DFT results

According to r2SCAN+rVV10, one H2 molecule in HfSiO4 in non-crystalline form (most favorable site in one cell, center to nearest glass atom 2.63 Å before insertion, shortest contact after insertion 2.26 Å for H–O, no thermal motion) (remark: a learned potential made the glass) has a Bader charge of the molecule of 0.01 e, a bond length in the molecule of 0.752 Å, a largest displacement of an atom of the glass of 0.11 Å and a strain energy of the glass of 0.02 eV.
At the RPBE on rescaled r2SCAN geometries level, a freestanding 0.67 nm thick membrane with (010) surface orientation, made of orthorhombic NiSi (nickel monosilicide) in Pnma, no. 62 (4 layers of atoms, upper face decorated with ordered oxygen adatoms at an areal density of 3.5 nm⁻²) (remark: this method missed its lab check on elements' work functions) shows a work function (mean of the top and bottom faces) of 4.70 eV.
According to r²SCAN, the recoil ejection of Cl from the surface of Si0.5Ge0.5(100)-(2×1), with one H on each dimer atom, then modified (added HCl: 0.8 per nm²) (kick along the outward normal to the Cl atom, which has 1 Cl-Si bond to the surface and is outermost, 1.22 nm² cell at 0 K) (remark: Bader's method divides the host's own bonds unreliably) has a mean Bader charge of the Si bonded to it (before the kick) of 0.80 e.
According to ωB97M-V//PBE0-D3(BJ), the gas-phase reaction InEt2(hmds) → InEt(hmds) + Et (hmds: bis(trimethylsilyl)amido) (remark: not checked against measurements) has a bond dissociation enthalpy at 298 K of 245.5 kJ/mol, a Gibbs energy of reaction at 298 K and 1 bar of 187 kJ/mol, a Gibbs energy of reaction at 500 K and 1 bar of 145 kJ/mol and a Gibbs energy of reaction at 700 K and 1 bar of 104 kJ/mol.
At the PBE0-D3(BJ)/SMD//B3LYP-D4 level, Si-O hydrolysis of SiF3-OSi(NH2)3 (SiON cluster model) by H2O(l) (in neat water with 3 additional explicit waters, associative route) (remark: this method missed its lab check) shows a Gibbs energy of the third intermediate relative to the separated reactants (adduct, 25 °C) of 19.3 kJ/mol, a Gibbs energy of the fourth transition state relative to the separated reactants (Si-O breaks, 25 °C) of 20.2 kJ/mol and a Gibbs energy of the product complex relative to the separated reactants (25 °C) of -29.4 kJ/mol.
At the r2SCAN+rVV10 level, vacancy-compensated B-doped HfO2 in the antipolar Pbca structure, 12.5% B on cation sites, 3.12% V_O on O sites (relaxed lattice parameters and positions (zero stress), one Hf28B4O62 SQS, no configurational averaging) (remark: not checked against measurements) shows a shortest edge of the pseudocubic cell of 5.003 Å, a middle edge of the pseudocubic cell of 5.063 Å and a longest edge of the pseudocubic cell of 5.186 Å.
According to r2SCAN+rVV10//rev-vdW-DF2, Mo(CO)2(NO) adsorbed on Mo(321) (remark: the same calculation in rev-vdW-DF2 missed its lab check; some starts fell apart, so it may be short-lived) has a formation energy (against Mo(s), CH4(g), H2O(g), NH3(g) and H2(g)) of 1.89 eV.
According to r²SCAN, cubic RuAl (ruthenium aluminide) in Pm-3m, no. 221 (tensile loading in the [211] direction, uniaxial stress state) (remark: run without spin, though a magnetic state lies lower at the highest stress; past the first instability in r2SCAN) has a stiffness of the softest long-wavelength acoustic wave (at 15% tensile strain) of 27.6 GPa and a stiffness of the softest long-wavelength acoustic wave (at 17.5% tensile strain) of 17.9 GPa.